Simulation summary

formula, system, theory, remark, QCC C_Q for In-115 [MHz]
amorphous InGaZnO4 (cooled at 270 K/ps), "In atom (bonded to 5 O at 2.08 to 2.26 Å), defect-free, quenched sample 4", LAK on r2SCAN geometries, "such values missed their lab check, which had only other elements; a learned potential made the glass", -182